Calculated properties

formula & system & theory & remark & result \\
\hline
amorphous In-Ga oxide (In:Ga = 1:2) & In atom (with a share of the trapped electrons; neighbours O at 2.11, 2.12, 2.24 and 2.24 Å; nearest metal Ga at 2.64 Å; 1.62 Å from the defect) at an O vacancy (charge 0; the missing O was bonded to 2 In and 1 Ga; nearest metals In at 1.6 Å, Ga at 1.8 Å, In at 2.7 Å, Ga at 3.0 Å and Ga at 3.3 Å) & HSE06 on r2SCAN geometries & such values missed their lab check, which had only other elements; a learned potential made the glass & ¹¹⁵In C_Q -234 MHz; η$_Q$ 0.59 \\
amorphous In-Ga-Zn oxide (In:Ga:Zn = 2:3:1) & In atom (bonded to 5 O; 3.98 Å from the defect) at an O vacancy holding two H (charge +2; as one H on metal and a hydroxyl; the missing O was bonded to 1 In and 2 Ga; nearest metals Ga at 1.8 Å, In at 2.2 Å, Ga at 2.5 Å, Ga at 3.4 Å and Ga at 3.8 Å) & HSE06 on r2SCAN geometries & such values missed their lab check, which had only other elements; a learned potential made the glass & ¹¹⁵In C_Q 223 MHz \\
amorphous In-Ga-Zn oxide (In:Ga:Zn = 10:1:1) & In atom (bonded to 5 O; 2.48 Å from the defect) at an O vacancy holding one H (charge -1; as H on metal; the missing O was bonded to 4 In; nearest metals In at 2.0 Å, In at 2.0 Å, In at 2.5 Å, In at 2.5 Å and Zn at 3.4 Å) & HSE06 on r2SCAN geometries & such values missed their lab check, which had only other elements; a learned potential made the glass; it may ionize in a larger cell; metals trap two of the electrons, and in HSE06 such forms are almost never as stable as charge +1 & ¹¹⁵In C_Q -376 MHz \\
a-InZnO (In:Zn = 2:1) & In atom (bonded to 6 O; 3.60 Å from the defect) at an O vacancy holding one H (charge +1; as H on metal; the missing O was bonded to 4 In; nearest metals In at 1.9 Å, In at 2.1 Å, In at 2.4 Å, In at 2.6 Å and In at 3.3 Å) & HSE06 on r2SCAN geometries & such values missed their lab check, which had only other elements; a learned potential made the glass & ¹¹⁵In C_Q -135 MHz \\
amorphous In-Ga-Zn oxide (In:Ga:Zn = 4:1:1) & In atom (bonded to 5 O; 2.61 Å from the defect) at interstitial H (charge +1; as a hydroxyl; nearest metals Zn at 2.3 Å, Ga at 2.5 Å, In at 2.6 Å, In at 3.4 Å and In at 3.4 Å) & DFT (r2SCAN) & such values missed their lab check, which had only other elements; a learned potential made the glass; includes a lasting rearrangement of the glass; the sign means little, as η is near 1 & ¹¹⁵In C_Q -318 MHz; η$_Q$ 0.92 \\
a-InGaO (In:Ga = 3:1) & In atom (neighbours O at 2.09, 2.16, 2.18, 2.21 and 2.29 Å; H at 1.92 Å; nearest metal In at 3.15 Å; 1.92 Å from the defect) at an O vacancy holding two H (charge +2; as one H on metal and a hydroxyl; the missing O was bonded to 3 In and 1 Ga; nearest metals In at 2.1 Å, Ga at 2.2 Å, In at 2.2 Å, In at 2.5 Å and In at 3.4 Å) & LAK on r2SCAN geometries & such values missed their lab check, which had only other elements; a learned potential made the glass & ¹¹⁵In C_Q 131 MHz; η$_Q$ 0.54 \\
amorphous In-Ga-Zn-O (In:Ga:Zn = 2:1:3) & In atom (bonded to 5 O; 3.78 Å from the defect) at an O vacancy (charge +2; the missing O was bonded to 1 Ga and 3 Zn; nearest metals Zn at 2.2 Å, Ga at 2.2 Å, Zn at 2.2 Å, Zn at 2.6 Å and Ga at 3.2 Å) & HSE06 on r2SCAN geometries & such values missed their lab check, which had only other elements; a learned potential made the glass; includes a lasting rearrangement of the glass & ¹¹⁵In C_Q -164 MHz \\
a-InZnO (In:Zn = 5:1) & In atom (bonded to 6 O at 2.13 to 2.46 Å), pristine, quenched model 7 & HSE06 on r2SCAN geometries & such values missed their lab check, which had only other elements; a learned potential made the glass & ¹¹⁵In C_Q 197 MHz \\
amorphous In-Ga-Zn-O (In:Ga:Zn = 3:1:1) & In atom (bonded to 5 O; 3.91 Å from the defect) at interstitial H (charge -1; as H on metal; nearest metals In at 1.8 Å, In at 1.9 Å, In at 3.1 Å, In at 3.3 Å and Ga at 3.4 Å) & LAK on r2SCAN geometries & such values missed their lab check, which had only other elements; a learned potential made the glass; usually not the lowest form at this charge & ¹¹⁵In C_Q 244 MHz \\
a-InZnO (In:Zn = 1:1) & In atom (bonded to 5 O; 2.60 Å from the defect) at an O vacancy holding one H (charge +1; as H on metal; the missing O was bonded to 3 In; nearest metals In at 1.9 Å, In at 2.3 Å, In at 2.6 Å, Zn at 3.3 Å and Zn at 3.3 Å) & DFT (r2SCAN) & such values missed their lab check, which had only other elements; a learned potential made the glass; includes a lasting rearrangement of the glass & ¹¹⁵In C_Q 351 MHz; η$_Q$ 0.46 \\
a-InGaO (In:Ga = 2:1) & In atom (bonded to 5 O at 2.03 to 2.17 Å), pristine, quenched model 7 & HSE06 on r2SCAN geometries & such values missed their lab check, which had only other elements; a learned potential made the glass & ¹¹⁵In C_Q -240 MHz \\
non-crystalline InGaZnO$_4$ formed by cooling at 3 kelvin per picosecond & In atom (bonded to 5 O; 2.47 Å from the defect) at an O vacancy (charge +2; the missing O was bonded to 2 In and 1 Ga; nearest metals Ga at 2.3 Å, In at 2.5 Å, Zn at 2.6 Å, In at 2.9 Å and Zn at 3.2 Å) & LAK on r2SCAN geometries & such values missed their lab check, which had only other elements; a learned potential made the glass; includes a lasting rearrangement of the glass & ¹¹⁵In C_Q 157 MHz \\
a-InGaO (In:Ga = 1:1) & In atom (bonded to 5 O and 1 H; to 4 O without the defect; 1.86 Å from the defect) at interstitial H (charge -1; as H on metal; nearest metals Ga at 1.8 Å, In at 1.9 Å, In at 3.0 Å, In at 3.6 Å and In at 3.7 Å) & DFT (r2SCAN) & such values missed their lab check, which had only other elements; a learned potential made the glass; usually not the lowest form at this charge; includes a lasting rearrangement of the glass & ¹¹⁵In C_Q 306 MHz; η$_Q$ 0.21 \\
a-InGaO (In:Ga = 1:5) & In atom (with a share of the trapped electrons; neighbours O at 2.11, 2.13, 2.18, 2.42 and 2.43 Å; nearest metal Ga at 2.63 Å; 3.1 Å from the defect) at interstitial H (charge -1; as a hydroxyl; nearest metals Ga at 2.5 Å, Ga at 2.5 Å, Ga at 2.6 Å, Ga at 2.6 Å and Ga at 2.9 Å) & HSE06 on r2SCAN geometries & such values missed their lab check, which had only other elements; a learned potential made the glass; metals trap two of the electrons, and in HSE06 such forms are almost never as stable as charge +1; includes a lasting rearrangement of the glass & ¹¹⁵In C_Q 380 MHz; η$_Q$ 0.54 \\
amorphous In-Ga-Zn-O (In:Ga:Zn = 3:2:1) & In atom (bonded to 6 O; to 5 O without the defect; 2.52 Å from the defect) at interstitial H (charge +1; as a hydroxyl; nearest metals In at 2.5 Å, Zn at 2.5 Å, Zn at 2.8 Å, In at 2.9 Å and In at 3.0 Å) & DFT (r2SCAN) & such values missed their lab check, which had only other elements; a learned potential made the glass & ¹¹⁵In C_Q 176 MHz; η$_Q$ 0.88 \\
a-InZnO (In:Zn = 1:5) & In atom (bonded to 4 O at 2.03 to 2.10 Å), pristine, quenched model 6 & DFT (r2SCAN) & such values missed their lab check, which had only other elements; a learned potential made the glass & ¹¹⁵In C_Q 251 MHz; η$_Q$ 0.68 \\
amorphous In-Ga-Zn oxide (In:Ga:Zn = 1:3:2) & In atom (with a share of the trapped electrons; neighbours O at 2.09, 2.18, 2.38 and 2.40 Å; nearest metal Zn at 2.88 Å; 1.54 Å from the defect) at an O vacancy (charge 0; the missing O was bonded to 1 In, 1 Ga and 2 Zn; nearest metals In at 1.5 Å, Zn at 1.8 Å, Ga at 2.0 Å, Zn at 2.5 Å and Ga at 3.6 Å) & LAK on r2SCAN geometries & such values missed their lab check, which had only other elements; a learned potential made the glass & ¹¹⁵In C_Q 300 MHz; η$_Q$ 0.80 \\
amorphous In-Ga-Zn-O (In:Ga:Zn = 1:3:6) & In atom (with a share of the trapped electrons; neighbours O at 2.14, 2.18 and 2.23 Å; nearest metal Ga at 2.65 Å; 2.83 Å from the defect) at interstitial H (charge -1; as a hydroxyl; nearest metals Zn at 2.6 Å, Zn at 2.6 Å, Zn at 2.6 Å, Ga at 2.7 Å and Zn at 2.7 Å) & LAK on r2SCAN geometries & such values missed their lab check, which had only other elements; a learned potential made the glass; metals trap two of the electrons, and in HSE06 such forms are almost never as stable as charge +1; includes a lasting rearrangement of the glass & ¹¹⁵In C_Q 303 MHz; η$_Q$ 0.81 \\
amorphous In-Ga-Zn oxide (In:Ga:Zn = 2:1:2) & In atom (bonded to 7 O; 3.26 Å from the defect) at interstitial H (charge -1; as a hydroxyl; nearest metals Zn at 2.4 Å, Zn at 2.5 Å, In at 2.7 Å, In at 2.9 Å and In at 3.0 Å) & LAK on r2SCAN geometries & such values missed their lab check, which had only other elements; a learned potential made the glass; it may ionize in a larger cell; metals trap two of the electrons, and in HSE06 such forms are almost never as stable as charge +1; includes a lasting rearrangement of the glass & ¹¹⁵In C_Q -128 MHz \\
amorphous In-Ga-Zn-O (In:Ga:Zn = 5:1:3) & In atom (bonded to 6 O at 2.18 to 2.39 Å), pristine, quenched model 5 & HSE06 on r2SCAN geometries & such values missed their lab check, which had only other elements; a learned potential made the glass & ¹¹⁵In C_Q 213 MHz \\
amorphous In-Ga-Zn-O (In:Ga:Zn = 2:1:1) & In atom (bonded to 4 O; 3.86 Å from the defect) at interstitial H (charge -1; as a hydroxyl; nearest metals Zn at 2.6 Å, Ga at 2.7 Å, In at 2.7 Å, In at 2.7 Å and Zn at 3.1 Å) & HSE06 on r2SCAN geometries & such values missed their lab check, which had only other elements; a learned potential made the glass; it may ionize in a larger cell; metals trap two of the electrons, and in HSE06 such forms are almost never as stable as charge +1 & ¹¹⁵In C_Q 166 MHz \\
a-InZnO (In:Zn = 1:3) & In atom (bonded to 5 O; 3.63 Å from the defect) at an O vacancy with one H 3.2 Å away (charge -1; as H on metal; the missing O was bonded to 4 Zn; the metals nearest to the vacant site are Zn at 1.5 Å, Zn at 1.6 Å, Zn at 2.0 Å, Zn at 2.7 Å and Zn at 3.2 Å) & HSE06 on r2SCAN geometries & such values missed their lab check, which had only other elements; a learned potential made the glass; it may ionize in a larger cell; metals trap two of the electrons, and in HSE06 such forms are almost never as stable as charge +1 & ¹¹⁵In C_Q -196 MHz \\
glassy In$_2$O$_3$ & In atom (bonded to 5 O at 2.07 to 2.23 Å), pristine, quenched model 7 & DFT (r2SCAN) & such values missed their lab check, which had only other elements; a learned potential made the glass & ¹¹⁵In C_Q 198 MHz; η$_Q$ 0.46 \\
amorphous In-Ga-Zn-O (In:Ga:Zn = 5:1:6) & In atom (bonded to 6 O; 2.65 Å from the defect) at interstitial H (charge +1; as a hydroxyl; nearest metals Ga at 2.4 Å, In at 2.6 Å, Zn at 2.9 Å, In at 3.1 Å and In at 3.2 Å) & LAK on r2SCAN geometries & such values missed their lab check, which had only other elements; a learned potential made the glass & ¹¹⁵In C_Q -262 MHz \\
amorphous In-Ga-Zn oxide (In:Ga:Zn = 3:1:2) & In atom (bonded to 5 O; 3.41 Å from the defect) at interstitial H (charge +1; as a hydroxyl; nearest metals In at 2.5 Å, Ga at 2.5 Å, In at 2.6 Å, In at 2.7 Å and Zn at 2.8 Å) & HSE06 on r2SCAN geometries & such values missed their lab check, which had only other elements; a learned potential made the glass & ¹¹⁵In C_Q 218 MHz \\